| formula | system | theory | remark | result |
|---|---|---|---|---|
| clean anatase TiO2(101) | surface O atom (bonded to 3 Ti, and to Al of the adsorbate; 1.2 Å below the adsorbate-free surface's top heavy atom) beside the adsorbed product of the step AlMe2* → AlMe* + Me* (earlier: AlMe3 monomer dissociates at its bond to Me), coverage 0.86 per nm² | r2SCAN+rVV10 | the product may have lower forms | smallest bond length d(O–Ti) 2.02 Å; largest bonded O–Ti distance 2.09 Å; d(O–Al_ads) 1.86 Å |
| amorphous InGaZnO4 | O atom (bonded to 2 In and 2 Ga; 2.76 Å from the defect) at an O vacancy holding one H (charge -1; as H on metal; the missing O was bonded to 3 In and 1 Zn; nearest metals In at 2.1 Å, In at 2.1 Å, In at 2.4 Å, Zn at 2.4 Å and Zn at 3.0 Å) | HSE06 on r2SCAN geometries | such values missed their lab check; a learned potential made the glass; it may ionize in a larger cell; metals trap two of the electrons, and in HSE06 such forms are almost never as stable as charge +1 | ¹⁷O quadrupole coupling constant (C_Q) 3.28 MHz |
| amorphous multicomponent oxide with In, Ga and Zn cations in a mole ratio of 3:2:1 | In atom (bonded to 6 O at 2.04 to 2.31 Å), defect-free, quenched sample 4 | r2SCAN with semicore states | such values missed their lab check, which had only other elements; a learned potential made the glass | C_Q(¹¹⁵In) 103 MHz |
| amorphous SiOCN containing 11 atomic percent hydrogen (modeled as Si40O40N18C10H14) | reaction Si-C + HCl → Si-Cl + H-C of one molecule with one Si-C bond, at one 1.98 Å bond picked for a low transition state, with the attacked Si bonded to 3 O and 1 C, and the leaving C to 2 H and 2 Si at angles of 101°, 102° and 140° to the bond | rev-vdW-DF2 on r2SCAN+rVV10 geometries | the same calculation in r2SCAN+rVV10 missed its lab check on reaction energies; the glass is a bond-switching model; includes a lasting rearrangement of the glass | E(product) − E(empty glass) − E(free molecule) -2.24 eV |